First-principles data

reaction Ru(dmpd)* + H* → Ru* + Hdmpd* on Ru(10-11), Hdmpd: 2,4-dimethyl-1,3-pentadiene, dmpd: 2,4-dimethylpentadienyl / rev-vdW-DF2 (remark: close to its periodic image, so may depend on the cell's size; the saddle is only one stage's, and another may be higher; DFT didn't follow the whole path; an earlier saddle may be higher) / stretched Ru-C bond length in the TS geometry (bond breaking): 2.70 Å / r(C···H) of the newly forming bond in the transition structure: 1.40 Å / TS imaginary mode frequency with a frozen slab (absolute value): 662 cm^-1 / q_ads(TS), net Bader charge: -0.59 e / ZPE correction to Ea,fwd: -0.06 eV